DFT results

PBEsol run on Mo2HfC2N in P3m1 finished: formation energy = -0.50 eV per atom
HSE06 run on TiNbCN in P21/m finished: computed band gap = 0.00 eV
r2SCAN run on GaPtTi6 in Pm-3 finished: formation energy = -0.52 eV per atom
r2SCAN run on Cu6AuGe in P-6m2 finished: resistivity from phonons at 300 K (in the basal plane) = 11.54 μΩ cm, resistivity from phonons at 300 K (along c) = 7.140 μΩ cm, electron-phonon coupling constant λ = 0.294, electrons' mean free path at 300 K = 13.16 nm
r2SCAN run on YLaAg4 in F-43m finished: density of states within about 0.2 eV of the Fermi level = 0.964 states/eV per atom
HSE12 run on Lu in P6_3/mmc finished: lowest optical phonon at the zone centre (negative if imaginary) = 61.90 cm⁻¹
LDA run on hcp Ru in P63/mmc, +1.5% uniaxial strain along [0001] finished: density of states within about 0.2 eV of the Fermi level = 0.781 states/eV per atom, mean Fermi velocity = 6.715 10⁵ m/s, uniaxial stress, positive in tension = 9.473 GPa
PBEsol run on AlZn3Mg2 in R-3m finished: volume = 16.6 Å³ per atom